Calculated properties

- CdGaAsS (R3m): r²SCAN+rVV10 ΔEf -0.6 eV/atom
- Ge2Te (Cmcm): r²SCAN+D4 calculated band-gap energy 0.0 eV
- NdCrO4 (I41/amd): r²SCAN (remark: 4f moments left out) magnetization M 0.0 Bohr magnetons per atom
- TiVO3 (R-3), neutral O vacancy: r²SCAN change in total cell magnetization due to one vacancy 0.00 Bohr magnetons